DFT results

monoclinic Nb1 O8 Ti1 V2 [#6] (strained +6.75% in shear between [010] and [100]) was studied in DFT-PBE, where its total magnetic moment per atom equals 0.23 μ_B/atom.
Within hybrid DFT (HSE06), tetragonal O6 Ru1 Sr2 Ti1 [#123] (under 3 GPa pressure) is found to have a total magnetic moment per atom of 0.20 μ_B/atom.